compound & symmetry & case & theory & remark & result \\
\hline
SnS2 & Fd-3m & - & DFT (LDA) & - & GH 30.47 GPa; polycrystalline Young's modulus (Hill) 74.94 GPa; elastic tensor component C11 74.12 GPa; elastic tensor component C12 32.26 GPa; elastic tensor component C44 39.19 GPa \\
germanium carbide (GeC) & P3m1 & (0001) plane strained biaxially by -4.5% & MACE-MPA-0 (machine-learned potential) & - & lowest optical-branch frequency at the BZ center (negative for an imaginary mode) 90.02 1/cm \\
HfNbO₄ & R3̄m & - & DFT (r2SCAN) & - & density of states N(E) averaged over approximately EF ± 0.2 eV 0.973 states/eV per atom \\
HfV & P6̄m2 & - & LDA (VWN) & - & density of states N(E) averaged over approximately EF ± 0.2 eV 1.541 states/eV per atom; mean Fermi speed 2.273 10⁵ m/s; spin polarization near the Fermi level 34.95 %; largest local spin magnetic moment μ_spin 0.870 μ_B \\
AlGaIn₂N₄ & Cm & - & DFT (PBE) & - & volume 13.6 Å3/atom \\
NaH₂AlCO₅ & Imma & +1% [001] uniaxial strain & DFT (PBEsol) & doubtful & directionally averaged hole effective mass (harmonic mean) 5.001 m_0 \\
PdNi3Ge4 & Pm & -0.75% uniaxial strain along [001] & DFT (PBEsol) & - & calculated Eg 0.00 eV \\
NbO₆Pb₂Ru & P4/mmm & - & DFT (LDA) & - & net magnetization 0.05 μ_B/atom \\